Calculated properties

When a Si vacancy with added H near the interface of pseudomorphic Si0.75Ge0.25 on Si(001) (Si₀.₇₅Ge₀.₂₅ side of interface 1, d = 3.4 Å) is calculated with HISS (remark: one site in one model; the same calculation in HSE06 missed its lab check), the transition level above valence band of Si0.75Ge0.25 (+1/0) is 0.01 eV and the transition level above valence band of Si0.75Ge0.25 (0/-1) is 0.73 eV.
We ran HSE on near-interface V_Si in a SiO₂/Si₀.₇₅Ge₀.₂₅(001) stack (Si₀.₇₅Ge₀.₂₅ strained to Si) (5.0 Å deep in Si₀.₇₅Ge₀.₂₅ from interface 1, site coordinated by 1 Ge and 3 Si) (remark: one site in one model; a nearby site is lower; a lower state of another sort isn't counted; not converged with the cell's size; this method missed its lab check) and found that its transition level above valence band of Si0.75Ge0.25 (+1/0) is 0.06 eV, its transition level below conduction band of Si0.75Ge0.25 (+1/0) is 0.86 eV, its transition level above valence band of amorphous SiO2 (+1/0) is 3.78 eV, its transition level below conduction band of amorphous SiO2 (+1/0) is 3.69 eV, its transition level above valence band of Si0.75Ge0.25 (0/-1) is 0.24 eV and its transition level below conduction band of Si0.75Ge0.25 (0/-1) is 0.67 eV.
When substitutional B on the Si sublattice with added H, near the interface of HfO₂/SiO₂ on Si₀.₇₅Ge₀.₂₅(001) with the in-plane lattice constant of Si (7.3 Å beneath interface 1 in Si₀.₇₅Ge₀.₂₅, upper (001) Si₀.₇₅Ge₀.₂₅–SiO₂ interface) is calculated with HSE (remark: one site in one model; one charge is only metastable; the passivant doesn't stay bonded at the defect; this method missed its lab check), the transition level above valence band of Si0.75Ge0.25 (0/-2) is 1.09 eV and the transition level above valence band of Si0.75Ge0.25 (-1/-2) is 1.00 eV.